Computed values

We ran r2SCAN+rVV10 on the band of the O-H stretch of OH bonded to Hf (the lower in wavenumber of 2 such; one mode per cell) at the reacting site before the step O-HfCl(OH)2* + H2O → O-Hf(OH)3* + HCl (earlier: HfCl4 binds at O-H and loses Cl as HCl, then H2O replaces the grafted group's Cl with OH, releasing HCl (twice)) on α-cristobalite SiO2(101) with 4.9 single silanols per nm² (1.6 nm² cell) and found that its mean length of the stretching bonds is 0.962 Å and its Cartesian force constant between the bond's two atoms (along the bond) is 49.6 eV/Å².